PBEsol on HSE06 geometries predicts that a S atom occupying an O lattice site (S_O) in bixbyite In2O3 (charge +1, spin 1/2, about C1 symmetry, nucleus: In with 5 O at 2.08 to 2.34 Å and 1 S at 2.36 Å, 2.36 Å from the atom with the most spin) (remark: this charge is never the stable one; the isotropic part lacks core polarization) has an isotropic ¹¹⁵In hyperfine coupling a of -28.0 MHz and an axial ¹¹⁵In hyperfine coupling b (A∥ = a + 2b) of 3.49 MHz.
r²SCAN on HSE06 geometries gives Sn on In's site next to Zn on Ga's site in InGaZnO4 [P2/m] (Ga and Zn ordered in rows, charge +1, spin 1/2, on the In site with 6 O at a mean 2.19 Å, about Cs symmetry, nucleus: In with 6 O at 2.15 to 2.25 Å, 3.14 Å from the atom with the most spin) (remark: the isotropic part lacks core polarization) an isotropic ¹¹⁵In hyperfine coupling a of -19.0 MHz and an axial ¹¹⁵In hyperfine coupling b (A∥ = a + 2b) of -0.36 MHz.